Computed values

Compound  Symmetry  Theory  Result
Sr4Pt2Ag  Cm  r2SCAN  average QTAIM charge of Sr 1.23 e; average QTAIM charge of Pt -1.82 e; average QTAIM charge of Ag -1.29 e
cubic perovskite TlMnF3  -  r2SCAN+U  average QTAIM charge of Tl 0.88 e; average QTAIM charge of Mn 1.65 e; average QTAIM charge of F -0.84 e
intermetallic Cu6AgGa6  Immm  r2SCAN  average QTAIM charge of Cu -0.18 e; average QTAIM charge of Ag 0.06 e; average QTAIM charge of Ga 0.17 e
LaAuSb  P3m1  r2SCAN+rVV10  average QTAIM charge of La 1.61 e; average QTAIM charge of Au -1.13 e; average QTAIM charge of Sb -0.47 e
GaAlO3 (gallium aluminum oxide)  Pna21  r2SCAN  average QTAIM charge of Ga 2.02 e; average QTAIM charge of Al 2.58 e; average QTAIM charge of O -1.53 e
C15H16N2O5S  P-1  r2SCAN+rVV10  average QTAIM charge of C 0.46 e; average QTAIM charge of H 0.08 e; average QTAIM charge of O -1.19 e; average QTAIM charge of N -1.29 e; average QTAIM charge of S 0.36 e
intermetallic La5ZnGa4  P4/mmm  r2SCAN  average QTAIM charge of La 1.20 e; average QTAIM charge of Zn -1.06 e; average QTAIM charge of Ga -1.23 e
intermetallic Co2ZnGa5  P42/m  r2SCAN  average QTAIM charge of Co -0.60 e; average QTAIM charge of Zn 0.15 e; average QTAIM charge of Ga 0.21 e